DFT results

HSE06 hybrid DFT gives Cd3HgZn2Se6 (Cm) a lattice parameter a of 15.66 angstrom, a lattice constant b of 4.233 angstrom and a lattice parameter c of 10.16 angstrom.
DFT (PBEsol) predicts that a MoPt2Ge3(110) slab (Pmc2_1) (10.1 Å film) has a N(E) within ~0.2 eV of EF of 0.434 states/eV per atom.
DFT (PBEsol) predicts that Ti8CdCu3 (C2/m) has a calculated energy gap of 0.00 eV.
DFT (PBEsol) predicts that Ga5NP4 (I-4) has a ΔHf of -0.38 eV atom⁻¹.
r2SCAN meta-GGA predicts that a Pd atom occupying a Ni lattice site (Pd_{Ni}) (9-fold site) in Hf2TiPt2Ni2As4 (Pm) (1 in 6) has a N(E) within ~0.4 eV of EF of 0.328 states/eV per atom.
r2SCAN meta-GGA predicts that a VHfTaC3(110) slab (I4mm) (8.8 Å film) has a specific surface energy of 1.36 J/m².
BEEF-vdW gives a neutral C-site vacancy (V_{C}) in Zr5C2N3 (I4/mmm) (50-atom cell, from the pure elements) (remark: doubtful: it includes the strain energy of another functional's geometry) an E_form of 1.27 eV.
r2SCAN meta-GGA gives a RbNaTlBi(11-20) slab (R3m) (5.3 Å film) an average nearest-neighbor distance ⟨dNN⟩ of 3.232 angstrom, a film thickness t from the outermost nuclear positions of 3.445 angstrom and a min. internuclear distance of 3.063 angstrom.